r2SCAN meta-GGA run on H_i in low-density a-InGaZnO₄ (ρ = 4.75 g/cm³), charge -1, with H bonded to Ga at 1.54 Å, and 2.78 Å from the nearest O (remark: a learned potential made the glass; this method's wavenumbers just missed their lab check) finished: highest harmonic vibrational frequency of H = 1976 cm-1, H Bader charge = -0.36 e